Crystal; Space group; Method; Result
LaLuN2; R-3m; HSEsol; theoretical VBM–CBM gap 0.80 eV
orthorhombic KCsS3; Cmc2_1; r2SCAN+rVV10; volume per atom 29.8 A^3/atom
rhombohedral Au3Na2CsAs2; R-3m; r2SCAN+rVV10; volume per atom 25.1 A^3/atom
tetragonal AlInTl2Se4; I-42m; r2SCAN+rVV10; "energy cost of selenium loss to the elemental solid 1.32 eV per Se atom; first-step mass loss due to Se release 18.2 %"